First-principles data

r2SCAN+SOC predicts that a (11$\bar{2}$0)-oriented surface of hexagonal Sc$_{4}$GaAlN$_{2}$ (P$\bar{6}$m2) (4.8-Å-thick slab) has a calculated band gap E$_{g}$ of 0.00 eV.